Calculated properties

Calculations on Sn₂NBr (#31) with PBE+D3(BJ) (remark: without LO-TO splitting) yield a top optical phonon of 499 cm-1.
Calculations on RhCo (#187) with PBE yield a density of states within about 0.2 eV of the Fermi level of 1.123 states/eV per atom, a mean Fermi velocity of 3.545 10⁵ m/s, a spin polarisation near the Fermi level of -21.38 % and a largest spin moment on one atom of 1.937 μB.